Within GGA-PBEsol, the band of the S-H stretch of hydrogen-bonded SH2 bonded to Zn (the lower in wavenumber of 2 such; one mode per cell) at the reacting site before the step S-H* + HfCl4 → S-HfCl3* + HCl on mixed adlayer of H2S, SH and H on sphalerite-structure ZnS(110), formed by adsorbing one molecule per top-layer Zn and dissociating a third of the molecules (1.2 nm² supercell) (remark: not checked against measurements; rough, from few k-points) is found to have a total in-plane IR intensity per cell (both components added) of 4900 km/mol.
The band of the torsion of OH bonded to Si (one mode per cell) at the reacting site after the step O-H* + SiPh(OMe)3 → O-SiPh(OMe)2* + MeOH on low-cristobalite SiO2(101) (single-silanol coverage: 4.9 nm⁻²) (1.6 nm² supercell) was studied in GGA-PBEsol (remark: not checked against measurements; another conformer than in r2SCAN+rVV10; the product may have lower forms), where its out-of-plane IR intensity per cell equals 2.4 km/mol.
Within rev-vdW-DF2, the band of the antisymmetric deformation of CH3 bonded to C (6 modes per cell) at the reacting site before the step O-H* + O-SiH2(NHtBu)* → (O)2SiH2* + tBuNH2 (earlier: SiH2(NHtBu)2 binds at O-H and loses NHtBu as tBuNH2) on amorphous InGaZnO4 surface model (OH coverage = 6.9 nm⁻²) (1.2 nm² supercell) (remark: not checked against measurements; one small patch, and a learned potential made the glass) is found to have an out-of-plane IR intensity per cell of 11 km/mol.
The band of the Ta-Cl stretch of Cl bonded to Ta (one mode per cell) at the reacting site after the step TaCl5 → TaCl4* + Cl* on clean Ru(0001) (1.0 nm² supercell) was studied in r2SCAN+rVV10 (remark: not checked against measurements; the product may have lower forms), where its out-of-plane IR intensity per cell equals 18 km/mol.
Within r2SCAN+rVV10, the band of the symmetric Mo-C stretch of CH2 bonded to C and three Mo (mixed with the skeletal bend at CH2 bonded to C and three Mo; skeletal bend at Mo bonded to C and 10 Mo; one mode per cell) at the reacting site before the step Et* + H* → C2H6 (earlier: C2H6 dissociates at a bond to H) on clean Mo(110) (1.1 nm² supercell) (remark: not checked against measurements) is found to have an out-of-plane IR intensity per cell of 0.0 km/mol.
The band of the umbrella of CH3 bonded to Si (3 modes per cell) at the reacting site after the step SiMe3Cl → SiMe3* + Cl* on adsorbate-free α-Al2O3(0001) (1.4 nm² supercell) was studied in r2SCAN+rVV10 (remark: not checked against measurements; other bonds also changed, which the equation doesn't show; the product may have lower forms), where its out-of-plane IR intensity per cell equals 21 km/mol.
Within GGA-PBEsol, the band of the twist of CH2 bonded to C and Ru (mixed with the rock of CH2 bonded to C and Ru; the higher in wavenumber of 2 such; one mode per cell) at the reacting site after the step Ru(dmbd)(CO)3 → Ru(dmbd)(CO)2* + CO (dmbd = 2,3-dimethylbutadiene) on β-Si3N4(0001) with 6.0 NH2 and 6.0 NH per nm² (1.5 nm² cell) (remark: not checked against measurements; the product may have lower forms) is found to have an out-of-plane IR intensity per cell of 0.2 km/mol.
Within rev-vdW-DF2, the band of the antisymmetric deformation of CH3 bonded to Al and Ir (the lower in wavenumber of 2 such; one mode per cell) at the reacting site before the step Cl* + AlMe2* → AlMe2Cl (earlier: AlMe2Cl monomer dissociates at its bond to Cl) on bare Ir(111) (1.0 nm² cell) (remark: not checked against measurements) is found to have an out-of-plane IR intensity per cell of 0.0 km/mol.
Within GGA-PBEsol, the band of the symmetric C-H stretch of CH3 bonded to Ge (one mode per cell) at the reacting site after the step SiH3CH3(g) → SiH3* + CH3* (at the two atoms of one dimer (bare Ge and bare Ge)) on otherwise H-covered Si(001)-2×1 (2.4 nm² cell) (remark: not checked against measurements; the product may have lower forms) is found to have an out-of-plane IR intensity per cell of 1.9 km/mol.
Within r2SCAN+rVV10, the band of the symmetric Si-Cl stretch of Cl bonded to Si (mixed with the Si-Cl stretch of Cl bonded to Hf and Si; one mode per cell) at the reacting site after the step SiCl4 → SiCl3* + Cl* on bare m-HfO2(-111) (1.3 nm² supercell) (remark: not checked against measurements; the product may have lower forms) is found to have an out-of-plane IR intensity per cell of 22 km/mol.
Within GGA-PBEsol, the band of the symmetric N-H stretch of NH2 bonded to N and Rh (one mode per cell) at the reacting site after the step N2H4 → NHNH2* + H* (N2H4 dissociates at a bond to H) on clean Rh(111) (1.0 nm² supercell) (remark: not checked against measurements; the product may have lower forms) is found to have an out-of-plane IR intensity per cell of 0.0 km/mol.
Within GGA-PBEsol, the band of the umbrella of CH3 bonded to N (mixed with the antisymmetric deformation of CH3 bonded to N; antisymmetric deformation of CH3 bonded to Si; 2 modes per cell) at the reacting site after the step SiMe3(NMe2) → SiMe3* + NMe2* on bare m-ZrO2(-111) (1.3 nm² supercell) (remark: not checked against measurements; the product may have lower forms) is found to have an out-of-plane IR intensity per cell of 1.7 km/mol.
The band of the bend of OH bonded to three La (mixed with the bend of OH bonded to Hf and two La; the 2nd highest in wavenumber of 4 such; 2 modes per cell) at the reacting site before the step O-H* + O-HfCl3* → (O)2HfCl2* + HCl (earlier: HfCl4 binds at O-H and loses Cl as HCl) on hydroxylated hexagonal La2O3(0001) at a coverage of 10.0 OH per nm² (1.2 nm² supercell) was studied in GGA-PBEsol (remark: not checked against measurements; one of several forms of this termination), where its out-of-plane IR intensity per cell equals 6.1 km/mol.
Within rev-vdW-DF2, the band of the bend of NH bonded to three Al (the 3rd highest in wavenumber of 4 such; 2 modes per cell) at the reacting site before the step N-H* + N-Hf(NH2)3* → (N)2Hf(NH2)2* + NH3 (earlier: HfCl4 binds at N-H and loses Cl as HCl, then NH3 replaces the grafted group's Cl with NH2, releasing HCl (three times)) on AlN(10-10) with all Al on-top sites singly occupied by NH2 and all N on-top sites by H (0.9 nm² supercell) (remark: not checked against measurements) is found to have an out-of-plane IR intensity per cell of 36 km/mol.
Within GGA-PBEsol, the band of the symmetric Si-H stretch of SiH2 bonded to two Si (one mode per cell) at the reacting site after the step Si2H6(g) → Si2H5* + H* (at the two atoms of one dimer (bare Si and bare Si)) on clean Si0.5Ge0.5(001)-2×1 (2.5 nm² supercell) (remark: not checked against measurements; the product may have lower forms) is found to have an out-of-plane IR intensity per cell of 17 km/mol.
Within GGA-PBEsol, the band of the rock of CH3 bonded to Zn (2 modes per cell) at the reacting site after the step Zn(CH3)2(g) + H* → ZnCH3* + CH4(g) (at a surface P atom; with one H on each dimer) on H-covered In0.5Ga0.5P(001) 2×2 surface (1.3 nm² supercell) (remark: not checked against measurements; the product may have lower forms; rough, from few k-points) is found to have a total in-plane IR intensity per cell (both components added) of 72 km/mol.